Calculated properties

N diffusion along the Σ11 (113)[1-10] symmetric tilt grain boundary in fcc Rh by RPBE (remark: the same calculation in r2SCAN missed its lab check) => energy of the segregated solute minus that at its most stable site in bulk Rh -0.44 eV